Relaxed structures from a DFT study of these cases:
- an O vacancy with 2 N in place of 2 O beside it near the interface of Al2O3 on GaN(0001)
- an O vacancy near the interface of Al2O3 on GaN(0001)

They can include metastable forms and reference structures, such as a clean host or a free molecule. Learned potentials proposed many of the starting structures, and made any amorphous part.

A periodic cell (Al52Ga75H4N77O76, charge +1, net moment 1 μB), relaxed in r2SCAN:
284
Lattice="11.4785 0 0 -0.4415 11.47 0 -0.3313 -0.3754 23.6772" pbc="T T T"
N 5.58 3.229 0.007
N 8.717 2.444 0.137
N 2.516 4.01 0.076
N 10.927 4.791 0.075
N 7.83 5.489 0.065
N 6.932 8.543 0.141
N 0.782 10.096 0.064
N 6.516 0.16 0.24
N 0.32 1.687 0.2
N 4.72 6.275 0.189
N 3.865 9.346 0.159
N 1.651 7.063 0.256
N 10.015 7.83 0.312
N 9.134 10.885 0.295
Ga 5.141 1.476 0.691
Ga 2.143 2.201 0.705
Ga 7.335 3.725 0.71
Ga 10.46 3.019 0.76
Ga 4.294 4.462 0.764
Ga 1.192 5.234 0.782
Ga 9.563 5.99 0.802
Ga 6.529 6.744 0.792
Ga 3.443 7.566 0.835
Ga 0.316 8.355 0.848
Ga 5.633 9.815 0.815
Ga 2.53 10.624 0.763
Ga 10.945 11.343 0.819
Ga 8.276 0.72 0.871
Ga 8.655 9.08 0.898
N 5.171 1.427 2.68
N 2.101 2.192 2.679
N 10.488 2.967 2.719
N 7.383 3.719 2.702
N 4.295 4.481 2.727
N 1.209 5.253 2.736
N 6.514 6.778 2.747
N 2.53 10.608 2.721
N 8.27 0.678 2.796
N 9.597 6.004 2.757
N 3.417 7.554 2.768
N 0.333 8.322 2.781
N 8.699 9.079 2.819
N 5.626 9.838 2.756
N 10.937 11.366 2.757
Ga 5.625 3.201 3.348
Ga 6.49 0.163 3.378
Ga 3.418 0.924 3.352
Ga 0.338 1.694 3.361
Ga 8.718 2.471 3.38
Ga 2.533 3.97 3.362
Ga 10.927 4.74 3.389
Ga 7.829 5.491 3.376
Ga 4.746 6.263 3.37
Ga 1.652 7.029 3.399
Ga 10.037 7.79 3.401
Ga 6.933 8.559 3.42
Ga 3.855 9.343 3.389
Ga 0.782 10.101 3.413
Ga 9.162 10.87 3.412
N 6.506 0.147 5.331
N 3.417 0.91 5.314
N 0.336 1.678 5.323
N 8.736 2.447 5.341
N 5.636 3.2 5.314
N 2.534 3.967 5.328
N 10.933 4.734 5.346
N 7.842 5.503 5.333
N 4.749 6.273 5.325
N 1.652 7.024 5.349
N 3.86 9.333 5.34
N 10.046 7.789 5.358
N 6.948 8.568 5.364
N 0.777 10.088 5.357
N 9.171 10.857 5.36
Ga 4.311 4.484 5.936
Ga 8.273 0.656 5.97
Ga 5.181 1.415 5.954
Ga 2.098 2.178 5.965
Ga 10.504 2.953 5.986
Ga 7.405 3.719 5.955
Ga 1.214 5.242 5.988
Ga 9.607 6.002 5.988
Ga 6.517 6.777 5.969
Ga 3.42 7.545 5.964
Ga 0.333 8.302 5.993
Ga 8.725 9.07 5.991
Ga 5.621 9.841 5.995
Ga 2.54 10.602 5.989
Ga 10.938 11.367 5.988
N -0.086 -0.117 7.944
N 8.275 0.637 7.928
N 5.181 1.402 7.909
N 2.1 2.164 7.929
N 7.427 3.716 7.909
N 4.325 4.492 7.891
N 6.528 6.788 7.919
N 3.413 7.544 7.915
N 0.34 8.293 7.949
N 8.738 9.065 7.946
N 2.538 10.59 7.944
N 10.525 2.948 7.956
N 1.22 5.235 7.962
N 9.616 5.991 7.952
N 5.617 9.836 7.954
Ga 8.747 2.416 8.528
Ga 5.65 3.19 8.469
Ga 2.571 3.948 8.51
Ga 4.755 6.296 8.525
Ga 6.507 0.149 8.593
Ga 3.423 0.895 8.572
Ga 0.345 1.647 8.604
Ga 10.933 4.736 8.624
Ga 7.836 5.512 8.565
Ga 1.668 7.03 8.582
Ga 10.056 7.777 8.586
Ga 6.963 8.574 8.571
Ga 3.849 9.31 8.598
Ga 0.784 10.068 8.605
Ga 9.184 10.856 8.577
N 5.677 3.178 10.402
N 3.408 0.889 10.547
N 8.769 2.401 10.466
N 2.631 3.922 10.467
N 7.812 5.513 10.529
N 4.75 6.317 10.464
N 10.054 7.766 10.534
N 6.969 8.599 10.522
N 9.211 10.871 10.522
N 6.479 0.167 10.574
N 0.347 1.622 10.596
N 1.661 7.006 10.561
N 3.827 9.29 10.551
N 0.8 10.03 10.569
N 10.956 4.743 10.661
Ga 7.443 3.684 10.976
Ga 4.424 4.501 10.962
Ga 5.151 1.47 11.118
Ga 2.108 2.176 11.139
Ga 10.489 2.906 11.137
Ga 1.342 5.199 11.07
Ga 8.754 9.102 11.096
Ga 8.289 0.632 11.213
Ga 6.484 6.811 11.177
Ga 0.32 8.257 11.211
Ga 5.601 9.828 11.157
Ga 2.539 10.571 11.223
Ga 9.543 6.043 11.274
Ga 3.415 7.513 11.266
Ga -0.516 11.278 11.271
H 8.315 0.552 12.751
O 7.452 3.292 12.806
O 5.012 4.697 12.76
O 8.953 9.071 12.942
O 4.784 2.028 12.963
O 1.882 2.403 13.029
O 1.978 5.013 12.973
O 8.91 6.288 13.038
O 6.384 7.317 12.987
O 5.203 9.757 12.964
O 10.487 2.989 13.061
O 0.243 8.022 13.11
O -0.254 10.827 13.092
O 2.594 10.887 13.102
N 3.258 7.238 13.19
Al 5.85 3.359 13.607
Al 0.644 3.74 13.643
Al 1.276 6.649 13.734
Al 8.014 7.754 13.696
Al 3.755 5.443 13.754
Al 8.862 3.07 13.879
O -0.163 5.401 13.852
Al 4.938 8.107 13.932
Al 3.325 2.199 14.04
Al 10.546 9.297 13.987
Al 4.178 10.766 14.023
Al 1.152 11.232 14.29
Al 9.805 5.896 14.602
O 8.72 1.536 14.79
O 3.902 3.755 14.839
O 5.606 0.467 14.949
O 8.829 4.416 14.997
O 9.503 7.725 15.011
O 3.168 0.795 15.146
N 4.478 6.541 15.139
O 6.951 8.557 15.06
O 4.185 9.367 15.124
O 0.541 0.904 15.216
O 6.607 3.117 15.218
O 0.783 9.723 15.208
O 9.532 10.41 15.17
Al 10.252 0.676 15.322
O 0.94 3.468 15.357
O 1.571 6.201 15.488
Al 7.064 1.26 15.556
Al 8.08 9.762 15.878
Al 7.502 4.41 16.326
Al 0.479 4.931 16.287
Al 3.045 6.598 16.319
O 10.526 5.927 16.362
Al 4.539 0.882 16.471
O 7.308 11.189 16.488
Al 4.314 3.995 16.611
O 7.737 6.179 16.627
Al 6.814 7.634 16.616
Al 0.687 2.14 16.651
O 10.399 1.657 16.788
Al 1.012 9.168 16.83
Al 4.038 9.206 16.829
Al 9.605 7.394 16.91
O 2.561 8.186 16.957
O 6.175 1.478 17.164
O 3.834 2.408 17.205
O 8.199 8.622 17.231
O 5.877 4.476 17.341
O 10.858 8.697 17.339
O 3.169 5.188 17.411
O 5.316 8.083 17.469
O 3.982 10.834 17.499
O 0.315 3.764 17.644
O 8.64 3.895 17.698
Al 7.149 0.373 18.032
Al 9.547 2.456 18.045
O 1.596 1.462 18.098
O 1.513 9.899 18.438
O 8.506 1.179 18.73
O 9.642 6.866 18.719
Al 3.3 2.33 18.91
Al 8.95 5.22 18.872
Al 10.333 9.438 18.891
O -0.617 11.122 19.111
Al 1.56 0.039 19.176
Al 5.808 4.595 19.154
Al 5.013 7.68 19.222
O 5.937 10.786 19.225
O 1.535 6.61 19.309
Al 0.342 3.479 19.436
Al 2.861 5.33 19.357
O 4.591 5.993 19.401
O 3.679 8.843 19.407
O 8.759 10.135 19.432
Al 4.102 10.694 19.417
O 10.584 2.198 19.468
O 2.187 3.656 19.474
O 3.389 0.628 19.617
Al 1.82 8.441 19.574
Al 9.874 0.518 19.695
O 4.809 3.215 19.669
O 10.576 4.832 19.692
O 7.424 5.085 19.769
Al -0.315 6.622 19.764
O 6.526 8.095 19.927
O -0.044 8.462 19.923
Al 7.16 9.689 19.86
O 1.527 -0.259 21.112
O 0.528 3.571 21.346
O 2.964 5.216 21.309
O 3.935 10.613 21.327
O 9.332 0.639 21.419
O 6.7 2.031 21.37
O 1.935 8.649 21.396
O 10.765 6.371 21.543
O 3.415 2.289 21.607
Al 5.22 2.914 21.582
O 8.894 3.833 21.611
O 5.726 4.75 21.598
O 7.251 9.751 21.632
Al 3.131 0.477 21.697
Al 7.528 5.094 21.724
O 8.008 6.896 21.716
O 4.787 7.642 21.66
Al 2.232 3.652 21.847
Al 10.569 4.522 21.817
O 10.053 9.273 21.794
Al 0.432 9.633 21.815
Al 8.311 2.117 21.936
Al 6.624 8.066 21.894
Al 4.422 5.893 22.015
Al 3.579 8.985 21.982
Al 9.612 7.536 22.172
Al 8.769 10.48 22.154
H 6.226 -0.228 22.896
H -0.029 1.297 22.855
H 1.313 6.713 22.912
N 3.07 0.502 23.661

A periodic cell (Al52Ga75H4N77O76, charge -1, net moment 1 μB), relaxed in r2SCAN:
284
Lattice="11.4785 0 0 -0.4415 11.47 0 -0.3313 -0.3754 23.6772" pbc="T T T"
N 0.793 10.1 0.018
N 8.727 2.462 0.133
N 2.522 4.026 0.068
N 10.947 4.796 0.082
N 7.843 5.488 0.05
N 6.519 0.172 0.236
N 0.327 1.7 0.186
N 4.739 6.278 0.171
N 1.669 7.072 0.246
N 6.944 8.547 0.164
N 3.88 9.36 0.152
N 9.146 10.902 0.238
N 10.029 7.82 0.318
Ga 5.138 1.481 0.667
Ga 2.147 2.21 0.69
Ga 7.341 3.729 0.7
Ga 2.528 10.632 0.733
Ga 8.293 0.721 0.844
Ga 10.47 3.023 0.761
Ga 4.304 4.471 0.752
Ga 1.208 5.248 0.788
Ga 9.571 5.991 0.806
Ga 6.547 6.747 0.791
Ga 3.462 7.577 0.822
Ga 0.33 8.372 0.829
Ga 5.643 9.827 0.818
Ga 10.95 11.342 0.779
Ga 8.677 9.104 0.877
N 5.174 1.437 2.662
N 2.106 2.202 2.666
N 10.493 2.974 2.717
N 7.385 3.725 2.693
N 4.302 4.489 2.715
N 1.216 5.262 2.736
N 6.523 6.782 2.745
N 2.535 10.617 2.701
N 10.942 11.372 2.73
N 8.277 0.684 2.777
N 9.6 6.007 2.757
N 3.429 7.561 2.757
N 0.343 8.33 2.767
N 8.709 9.091 2.804
N 5.633 9.847 2.756
Ga 3.423 0.931 3.341
Ga 0.345 1.695 3.35
Ga 5.629 3.207 3.344
Ga 6.496 0.175 3.369
Ga 8.719 2.475 3.374
Ga 2.541 3.975 3.358
Ga 10.933 4.746 3.39
Ga 7.832 5.493 3.379
Ga 4.754 6.269 3.369
Ga 1.662 7.042 3.392
Ga 10.044 7.8 3.389
Ga 6.944 8.567 3.414
Ga 3.86 9.354 3.382
Ga 0.787 10.112 3.397
Ga 9.17 10.88 3.402
N 6.51 0.155 5.325
N 3.422 0.917 5.306
N 0.341 1.683 5.313
N 8.732 2.453 5.336
N 5.639 3.207 5.31
N 2.54 3.973 5.321
N 10.933 4.74 5.344
N 7.841 5.507 5.334
N 4.757 6.277 5.324
N 1.658 7.032 5.342
N 10.047 7.796 5.347
N 3.865 9.34 5.335
N 0.781 10.096 5.344
N 6.954 8.574 5.362
N 9.173 10.864 5.353
Ga 4.315 4.489 5.941
Ga 8.275 0.662 5.973
Ga 5.185 1.424 5.955
Ga 2.102 2.186 5.965
Ga 10.502 2.953 5.979
Ga 7.404 3.725 5.967
Ga 1.218 5.247 5.984
Ga 9.604 6.011 5.987
Ga 6.523 6.784 5.978
Ga 3.427 7.551 5.963
Ga 0.333 8.31 5.982
Ga 8.729 9.077 5.994
Ga 5.627 9.85 5.997
Ga 2.543 10.609 5.983
Ga 10.94 11.373 5.984
N -0.088 -0.115 7.94
N 8.271 0.64 7.934
N 5.182 1.413 7.91
N 2.103 2.177 7.931
N 10.513 2.942 7.944
N 7.419 3.725 7.926
N 4.329 4.498 7.896
N 9.602 6.002 7.949
N 6.536 6.797 7.933
N 3.423 7.546 7.913
N 0.335 8.299 7.936
N 2.541 10.596 7.94
N 1.214 5.238 7.953
N 8.739 9.07 7.953
N 5.623 9.847 7.963
Ga 8.738 2.419 8.54
Ga 5.643 3.196 8.5
Ga 2.573 3.964 8.525
Ga 4.766 6.296 8.534
Ga 6.502 0.166 8.613
Ga 3.427 0.902 8.575
Ga 0.344 1.652 8.599
Ga 10.913 4.734 8.602
Ga 7.836 5.517 8.599
Ga 1.667 7.037 8.564
Ga 10.057 7.779 8.594
Ga 6.966 8.583 8.591
Ga 3.852 9.316 8.595
Ga 0.784 10.07 8.598
Ga 9.183 10.861 8.587
N 5.661 3.185 10.436
N 3.408 0.892 10.544
N 8.748 2.395 10.476
N 2.63 3.958 10.487
N 4.781 6.317 10.475
N 1.664 7.012 10.523
N 9.21 10.867 10.535
N 6.462 0.196 10.598
N 0.346 1.617 10.586
N 10.9 4.729 10.604
N 7.809 5.516 10.587
N 10.058 7.759 10.55
N 6.975 8.614 10.554
N 3.832 9.288 10.552
N 0.801 10.021 10.561
Ga 7.427 3.676 11.033
Ga 4.423 4.517 11.015
Ga 1.259 5.207 11.026
Ga 2.114 2.192 11.118
Ga 10.477 2.896 11.125
Ga 8.769 9.101 11.129
Ga 8.282 0.633 11.235
Ga 5.117 1.495 11.198
Ga 6.499 6.832 11.223
Ga 3.422 7.491 11.218
Ga 0.333 8.244 11.211
Ga 5.598 9.858 11.157
Ga 2.538 10.574 11.209
Ga 9.554 6.03 11.298
Ga -0.509 11.273 11.265
H 8.329 0.504 12.77
O 5.222 4.742 12.768
O 7.443 3.204 12.85
O 1.441 5.139 12.88
O 4.673 2.079 13.04
O 1.881 2.442 12.958
O 10.464 2.956 13.04
O 9.037 9.022 12.971
O 5.194 9.837 12.971
O 9.088 6.25 13.136
N 3.429 7.165 13.143
O 6.457 7.372 13.069
O 0.345 7.952 13.134
O -0.223 10.77 13.077
O 2.586 10.855 13.09
Al 5.835 3.292 13.677
Al 0.656 3.631 13.683
Al 1.618 6.774 13.651
Al 8.13 7.739 13.789
Al 8.867 3.097 13.919
Al 4.318 5.663 13.934
Al 4.933 8.241 13.907
Al 10.608 9.27 14.035
Al 4.152 10.909 14.033
Al 1.174 11.206 14.245
Al 3.09 2.437 14.284
O -0.286 4.788 14.604
O 8.749 1.553 14.823
Al 9.804 5.826 14.813
O 4.09 3.969 14.858
O 5.672 0.495 14.976
O 8.668 4.457 15.036
O 3.233 0.808 15.133
O 0.565 0.891 15.141
O 9.616 7.703 15.089
O 4.199 9.449 15.112
O 7.136 8.515 15.234
O 0.833 9.719 15.208
O 9.561 10.406 15.175
Al 10.28 0.669 15.311
O 6.59 3.092 15.297
O 1.588 3.235 15.275
O 1.724 6.238 15.398
N 4.839 6.678 15.378
Al 7.116 1.268 15.603
Al 8.182 9.745 16.055
Al 0.514 4.977 16.171
Al 3.183 6.635 16.317
Al 6.354 7.264 16.299
Al 7.487 4.419 16.41
Al 4.602 0.924 16.471
O 7.336 11.188 16.538
Al 0.827 2.119 16.582
O 10.527 5.938 16.596
O 10.491 1.703 16.728
Al 4.393 4.057 16.667
O 7.73 6.254 16.734
Al 1.148 9.166 16.827
Al 4.142 9.275 16.831
O 2.696 8.214 16.938
Al 9.715 7.465 16.992
O 6.219 1.5 17.214
O 3.885 2.455 17.18
O 5.928 4.506 17.437
O 3.236 5.25 17.426
O -0.327 8.512 17.409
O 0.427 3.744 17.463
O 5.431 8.218 17.52
O 8.761 8.971 17.502
O 4.038 10.888 17.509
O 8.677 3.894 17.71
Al 9.617 2.46 18.001
Al 7.191 0.399 18.073
O 1.668 1.448 18.056
O 1.63 9.936 18.421
O 8.59 1.183 18.715
Al 10.165 9.38 18.745
Al 9.003 5.301 18.802
O 9.624 6.992 18.848
Al 3.317 2.346 18.889
O -0.66 11.087 18.894
Al 1.517 0.021 19.116
Al 5.081 7.741 19.224
Al 0.391 3.548 19.323
Al 5.851 4.636 19.257
Al 2.897 5.385 19.346
O 1.575 6.672 19.318
O 5.956 10.843 19.272
O 10.688 2.217 19.405
O 2.215 3.705 19.398
O 4.637 6.053 19.418
O 3.728 8.877 19.436
Al 4.108 10.728 19.423
O 10.669 4.899 19.533
O 3.409 0.665 19.63
Al 1.841 8.492 19.569
Al 9.952 0.537 19.699
O 4.822 3.236 19.676
O 7.502 5.117 19.772
Al -0.281 6.694 19.752
O 8.803 10.219 19.774
O 6.569 8.148 19.982
O -0.031 8.571 19.956
Al 7.153 9.758 19.951
O 1.48 -0.253 21.035
O 0.559 3.628 21.293
O 2.996 5.227 21.291
O 3.928 10.645 21.332
O 9.417 0.725 21.437
O 6.744 2.084 21.354
O 1.962 8.662 21.391
O 5.759 4.774 21.539
O 10.775 6.36 21.521
Al 3.103 0.496 21.647
O 3.408 2.315 21.596
Al 5.232 2.918 21.572
O 8.955 3.859 21.594
Al 7.575 5.115 21.702
O 8.009 6.916 21.743
O 4.808 7.663 21.681
Al 0.401 9.59 21.722
O 7.176 9.814 21.722
Al 2.243 3.68 21.844
Al 10.616 4.534 21.84
Al 8.356 2.151 21.933
Al 6.633 8.094 21.927
O 10.047 9.232 21.853
Al 4.45 5.915 21.996
Al 3.596 9.007 21.973
Al 8.787 10.493 22.058
Al 9.622 7.521 22.177
H -0.037 1.311 22.842
H 6.237 -0.241 22.894
H 1.334 6.719 22.902
N 3.062 0.514 23.628
N 5.255 2.864 23.657

A periodic cell (Al52Ga75H4N77O76, charge -2), relaxed in r2SCAN:
284
Lattice="11.4785 0 0 -0.4415 11.47 0 -0.3313 -0.3754 23.6772" pbc="T T T"
N 7.836 5.495 0.03
N 0.787 10.106 0.048
N 8.721 2.455 0.118
N 2.506 4.025 0.055
N 10.934 4.8 0.089
N 6.94 8.558 0.132
N 6.521 0.173 0.227
N 0.323 1.7 0.184
N 4.729 6.28 0.156
N 1.66 7.073 0.24
N 3.876 9.362 0.156
N 10.028 7.838 0.288
N 9.142 10.9 0.275
Ga 5.144 1.488 0.684
Ga 2.146 2.213 0.698
Ga 7.336 3.738 0.692
Ga 4.293 4.473 0.745
Ga 10.461 3.023 0.763
Ga 1.201 5.25 0.79
Ga 9.558 6.005 0.797
Ga 6.537 6.752 0.773
Ga 3.455 7.577 0.821
Ga 0.325 8.367 0.839
Ga 5.642 9.829 0.817
Ga 2.534 10.635 0.759
Ga 10.952 11.352 0.811
Ga 8.281 0.73 0.86
Ga 8.666 9.093 0.884
N 5.175 1.437 2.668
N 2.104 2.202 2.669
N 10.488 2.973 2.714
N 7.382 3.727 2.682
N 4.298 4.489 2.707
N 1.213 5.263 2.734
N 9.596 6.014 2.746
N 6.518 6.785 2.729
N 2.534 10.617 2.715
N 10.94 11.374 2.747
N 8.272 0.685 2.784
N 3.425 7.561 2.754
N 0.339 8.33 2.77
N 8.705 9.089 2.805
N 5.633 9.848 2.753
Ga 5.627 3.211 3.346
Ga 6.493 0.173 3.381
Ga 3.422 0.934 3.353
Ga 0.344 1.7 3.362
Ga 8.715 2.479 3.379
Ga 2.539 3.977 3.362
Ga 10.928 4.748 3.388
Ga 7.828 5.497 3.373
Ga 4.752 6.268 3.368
Ga 1.661 7.04 3.398
Ga 10.042 7.799 3.398
Ga 6.939 8.564 3.418
Ga 3.861 9.351 3.39
Ga 0.787 10.11 3.411
Ga 9.165 10.879 3.411
N 6.509 0.152 5.333
N 3.422 0.915 5.315
N 0.343 1.681 5.321
N 8.731 2.45 5.336
N 5.638 3.204 5.31
N 2.541 3.971 5.323
N 10.935 4.738 5.341
N 7.84 5.504 5.328
N 4.756 6.274 5.323
N 1.661 7.029 5.344
N 3.867 9.337 5.341
N 10.05 7.794 5.351
N 6.953 8.571 5.364
N 0.783 10.093 5.354
N 9.173 10.862 5.358
Ga 4.314 4.486 5.947
Ga 8.274 0.66 5.982
Ga 5.186 1.422 5.966
Ga 2.104 2.187 5.976
Ga 10.501 2.951 5.981
Ga 7.403 3.722 5.968
Ga 1.22 5.245 5.989
Ga 9.605 6.007 5.984
Ga 6.522 6.78 5.981
Ga 3.428 7.548 5.971
Ga 0.338 8.305 5.991
Ga 8.729 9.074 5.997
Ga 5.626 9.847 6.008
Ga 2.547 10.606 5.995
Ga 10.941 11.371 5.992
N -0.085 -0.118 7.948
N 8.271 0.635 7.941
N 5.183 1.408 7.921
N 2.106 2.177 7.942
N 10.511 2.936 7.943
N 7.417 3.716 7.924
N 4.328 4.492 7.901
N 9.607 5.996 7.942
N 6.537 6.79 7.934
N 3.425 7.545 7.92
N 0.344 8.293 7.943
N 1.22 5.238 7.957
N 8.744 9.066 7.954
N 5.624 9.843 7.973
N 2.546 10.59 7.953
Ga 8.738 2.414 8.546
Ga 5.642 3.191 8.511
Ga 2.575 3.964 8.543
Ga 4.764 6.29 8.538
Ga 6.503 0.16 8.627
Ga 3.428 0.899 8.588
Ga 0.345 1.652 8.602
Ga 10.921 4.726 8.594
Ga 7.841 5.504 8.588
Ga 1.675 7.032 8.585
Ga 10.065 7.772 8.586
Ga 6.97 8.579 8.588
Ga 3.857 9.308 8.616
Ga 0.789 10.065 8.606
Ga 9.185 10.858 8.588
N 5.658 3.178 10.448
N 8.749 2.385 10.484
N 2.63 3.959 10.511
N 4.781 6.308 10.474
N 10.073 7.747 10.539
N 6.987 8.604 10.55
N 9.216 10.861 10.537
N 6.465 0.185 10.617
N 3.404 0.886 10.559
N 0.346 1.62 10.587
N 10.912 4.713 10.582
N 7.826 5.493 10.567
N 1.681 7.007 10.55
N 3.843 9.279 10.577
N 0.806 10.015 10.571
Ga 7.425 3.664 11.04
Ga 4.424 4.515 11.038
Ga 1.254 5.204 11.048
Ga 2.112 2.192 11.132
Ga 10.476 2.895 11.131
Ga 8.784 9.088 11.107
Ga 8.286 0.624 11.244
Ga 5.113 1.488 11.213
Ga 6.511 6.805 11.173
Ga 0.342 8.235 11.22
Ga 5.61 9.841 11.175
Ga 2.544 10.566 11.222
Ga -0.501 11.282 11.249
Ga 9.579 6.005 11.26
Ga 3.446 7.483 11.274
H 8.349 0.492 12.782
O 5.239 4.742 12.777
O 7.43 3.188 12.86
O 1.333 5.155 12.91
O 1.861 2.445 12.969
O 10.444 2.981 13.042
O 6.506 7.262 13.007
O 9.069 8.993 12.958
O 5.262 9.815 13.002
O 4.647 2.089 13.05
O 9.179 6.207 13.092
O -0.208 10.816 13.07
O 2.599 10.838 13.108
N 3.454 7.147 13.189
O 0.348 7.974 13.164
Al 5.814 3.292 13.684
Al 0.635 3.625 13.722
Al 1.644 6.778 13.664
Al 8.151 7.662 13.703
Al 8.852 3.126 13.932
Al 4.422 5.723 13.967
Al 10.636 9.342 13.976
Al 4.171 10.851 14.026
Al 5.174 8.258 14.054
Al 1.634 -0.226 14.269
Al 3.083 2.45 14.289
O -0.339 4.698 14.72
Al 9.796 5.817 14.823
O 8.746 1.585 14.854
O 4.108 3.975 14.861
O 5.636 0.492 14.973
O 8.585 4.517 15.026
O 6.918 8.563 15.003
O 3.177 0.808 15.149
O 0.52 0.89 15.15
O 9.388 7.606 15.106
O 4.199 9.445 15.144
O 0.774 9.735 15.206
O 9.508 10.373 15.159
Al 10.241 0.648 15.348
O 6.577 3.067 15.302
O 1.613 3.206 15.287
O 1.721 6.23 15.409
N 4.945 6.697 15.452
Al 7.084 1.277 15.601
Al 8.022 9.731 15.879
Al 0.503 5.029 16.227
Al 3.212 6.653 16.301
Al 7.425 4.381 16.417
O 7.782 -0.26 16.493
Al 4.562 0.909 16.473
Al 6.573 7.454 16.504
Al 0.818 2.111 16.586
O 10.562 6.072 16.622
Al 4.355 4.06 16.664
O 10.488 1.632 16.796
Al 1.003 9.171 16.835
Al 4.042 9.27 16.85
O 2.584 8.213 16.927
O 7.754 6.146 16.956
Al 9.513 7.501 17.003
O 6.183 1.459 17.22
O 3.861 2.452 17.18
O 8.057 8.606 17.21
O 10.818 8.793 17.345
O 3.205 5.257 17.421
O 0.396 3.737 17.457
O 5.887 4.448 17.451
O 3.97 10.884 17.53
O 5.321 8.237 17.567
O 8.645 3.863 17.671
Al 9.592 2.469 18.006
Al 7.193 0.369 18.053
O 1.662 1.432 18.064
O 1.529 9.9 18.432
O 8.552 1.201 18.718
Al 8.883 5.387 18.657
Al 3.294 2.345 18.883
O 9.573 7.087 18.852
Al 10.333 9.438 18.941
O -0.59 11.13 19.148
Al 1.586 0.039 19.175
O 5.963 10.793 19.242
Al 0.334 3.581 19.317
Al 5.82 4.622 19.255
Al 2.869 5.368 19.331
O 1.551 6.65 19.304
Al 5.016 7.73 19.255
O 10.644 2.244 19.423
O 2.177 3.695 19.396
O 10.594 4.932 19.43
O 4.598 6.037 19.425
O 8.767 10.173 19.413
Al 4.129 10.73 19.436
O 3.676 8.886 19.465
O 3.405 0.653 19.636
Al 1.841 8.461 19.597
Al 9.917 0.562 19.685
O 4.785 3.228 19.686
Al -0.333 6.651 19.725
O 7.473 5.113 19.753
Al 7.187 9.666 19.827
O 6.538 8.088 19.965
O 0.001 8.497 19.956
O 1.55 -0.26 21.108
O 6.714 2.07 21.346
O 0.521 3.676 21.269
O 2.973 5.224 21.284
O 3.959 10.65 21.345
O 9.358 0.67 21.402
O 1.954 8.656 21.421
O 5.745 4.77 21.528
O 10.744 6.344 21.499
O 3.386 2.313 21.602
Al 5.212 2.92 21.576
O 8.935 3.843 21.588
O 7.27 9.77 21.61
Al 3.134 0.498 21.697
Al 7.568 5.114 21.669
O 8.014 6.914 21.721
O 4.793 7.664 21.663
Al 2.213 3.683 21.83
O 10.053 9.282 21.774
Al 0.441 9.632 21.802
Al 8.326 2.14 21.919
Al 10.577 4.537 21.87
Al 6.637 8.087 21.892
Al 4.433 5.91 21.981
Al 3.597 9.012 21.981
Al 9.62 7.54 22.146
Al 8.78 10.502 22.133
H -0.032 1.302 22.84
H 6.227 -0.223 22.883
H 1.326 6.72 22.897
N 3.073 0.515 23.652
N 5.248 2.866 23.65
